First-principles data

- Ca$_3$Ti$_2$O$_7$ [I4/mmm]: DD-RSH-CAM theoretical excess of the least direct gap over the band gap by DD-RSH-CAM 0.51 eV
- GaAl$_2$P$_3$ [Cc]: DD-RSH-CAM with spin-orbit coupling theoretical excess of the least direct gap over the band gap by DD-RSH-CAM 0.36 eV